Computed values

With DFT-r2SCAN, we obtain for Sc3Pt3CuGe2 in #189 an unscreened plasma energy of the conduction electrons of 3.88 eV, a minimum unscreened ħω_p over polarizations of 2.65 eV, an energy of the lowest-lying plasmon of 12.85 eV, a fraction of incident sunlight absorbed by an opaque specimen of 45 %, a VLT (10 nm film) of 29 % and a hyperbolic bandwidth of 0.00 eV.
Calculations on Ca2PdGe in P21/m with DFT-r2SCAN yield an unscreened plasma energy of the conduction electrons of 2.09 eV, a minimum unscreened ħω_p over polarizations of 0.95 eV, an energy of the lowest-lying plasmon of 11.51 eV, a Q_LSP (−ε′/ε″) at 633 nm of 0.15, a fraction of incident sunlight absorbed by an opaque specimen of 50 % and a VLT (10 nm film) of 39 %.